With r2SCAN+rVV10, we obtain for LiAcNI (R3m) a mean Bader charge (Li) of 0.87 e, a mean Bader charge (Ac) of 1.94 e, a mean Bader charge (N) of -1.96 e and a mean Bader charge (I) of -0.86 e.